Calculated properties

| Crystal | Theory | Remark | Result |
|---|---|---|---|
| trigonal MgBe$_{2}$N$_{2}$(10$\bar{1}$1)/cubic Ge(100) | r²SCAN+rVV10 | - | work of separation 0.461 J/m²; shortest distance across 2.78 Å; interface dipole -0.720 eV |
| cubic ZnS(110)/rhombohedral Ba$_{3}$W$_{2}$O$_{9}$(11$\bar{2}$3) | r²SCAN+rVV10 | - | work of separation 0.545 J/m²; shortest distance across 1.96 Å; interface dipole 1.56 eV |
| Pna21 CdP2(100) on I-42d CuInS2(103) | r²SCAN+rVV10 | - | work of separation 0.869 J/m²; shortest distance across 2.48 Å; interface dipole -1.43 eV |
| P63/mmc PdTe(10-10) on F-43m BAs(110) | r²SCAN+rVV10 | this method failed a lab check: work of separation | work of separation 1.21 J/m² |
| P42/mnm IrO2(101) on P6/mmm NbB2(11-20), fit 3 | r²SCAN+rVV10 | - | work of separation 3.47 J/m²; shortest distance across 1.42 Å; contact potential 0.629 eV |
| orthorhombic InPO$_{4}$(011)/cubic SrO(100) | r²SCAN+rVV10 | - | work of separation 0.929 J/m²; shortest distance across 2.09 Å; interface dipole 1.93 eV |
| R-3m GeSb2Te4(0001) on Pnma BaCu2Se2(101) | r²SCAN+rVV10 | - | work of separation 0.381 J/m²; shortest distance across 2.68 Å |
| tetragonal Cu$_{2}$WS$_{4}$(001)/tetragonal SrWO$_{4}$(001) | r²SCAN+rVV10 | - | work of separation 0.408 J/m²; shortest distance across 3.06 Å; interface dipole -0.494 eV |
| I4/mmm Ba2HfS4(001) on R-3c Al2O3(01-12) | r²SCAN+rVV10 | - | work of separation 1.08 J/m²; shortest distance across 2.50 Å; interface dipole -1.21 eV |
| L12 VRh$_{3}$(100)/L12 NbRh$_{3}$(100), fit 2 | r²SCAN+rVV10 | - | work of separation 6.33 J/m²; shortest distance across 2.65 Å; contact potential 0.315 eV |
| B1 LiF(100)/tetragonal BaSrTi$_{2}$O$_{6}$(110) [perovskite (100)] | r²SCAN+rVV10 | - | work of separation 1.34 J/m²; shortest distance across 2.10 Å; interface dipole -0.650 eV |
| D019 Ti$_{3}$Al(10$\bar{1}$0)/tetragonal Ba$_{2}$SnO$_{4}$(001), fit 2 | r²SCAN+rVV10 | this method failed a lab check: work of separation | work of separation 1.35 J/m² |
| cubic VN(100)/tetragonal Ba$_{2}$ZrO$_{4}$(001) | r²SCAN+rVV10 | this method failed a lab check: work of separation | work of separation 0.975 J/m² |
| CsCl-type TbMg(100)/orthorhombic TiSi(110) | r²SCAN+rVV10 | - | work of separation 2.72 J/m²; shortest distance across 2.73 Å; contact potential -1.20 eV |
| tetragonal BaSrTi$_{2}$O$_{6}$(110) [perovskite (100)]/cubic GaAs(100), fit 2 | r²SCAN+rVV10 | - | work of separation 1.33 J/m²; shortest distance across 1.87 Å; interface dipole -0.257 eV |
| Fm-3m Cu(100) on R-3m NaLuS2(10-14), fit 3 | r²SCAN+rVV10 | this method failed a lab check: work of separation | work of separation 1.08 J/m² |
| tetragonal RbAlF$_{4}$(100)/hexagonal MoTe$_{2}$(0001) | r²SCAN+rVV10 | - | work of separation 0.242 J/m²; shortest distance across 3.31 Å; interface dipole -0.277 eV |
| I41/a SrWO4(112) on Fd-3m Ge(111), fit 2 | r²SCAN+rVV10 | - | work of separation 0.854 J/m²; shortest distance across 1.90 Å; interface dipole -0.767 eV |
| P-4m2 AlInAs2(112) [zincblende (110)] on Ibam Ba2ZnAs2(110) | r²SCAN+rVV10 | - | work of separation 0.729 J/m²; shortest distance across 2.48 Å; interface dipole 1.96 eV |
| D8m W$_{5}$Si$_{3}$(110)/orthorhombic CaNb$_{2}$O$_{4}$(011) | r²SCAN+rVV10 | this method failed a lab check: work of separation | work of separation 2.61 J/m² |
| Sr(001)/anti-rutile-type Ti$_{2}$N(101) | r²SCAN+rVV10 | - | work of separation 1.57 J/m²; work of adhesion (at most twice the metal's surface energy) 0.837 J/m²; contact angle 0 degrees; spacing 1.95 Å |
| tetragonal LaOF(101)/orthorhombic BaZnOS(011), fit 2 | r²SCAN+rVV10 | - | work of separation 0.714 J/m²; shortest distance across 2.03 Å; interface dipole -0.537 eV |
| body-centered cubic Li(110)/tetragonal Nb$_{4}$O$_{5}$(100) | r²SCAN+rVV10 | - | work of separation 2.57 J/m²; shortest distance across 1.84 Å; contact potential -0.706 eV |
| cubic ZrC(100)/tetragonal Ga$_{2}$AsP(100) [zincblende (110)] | r²SCAN+rVV10 | this method failed a lab check: work of separation | work of separation 1.21 J/m² |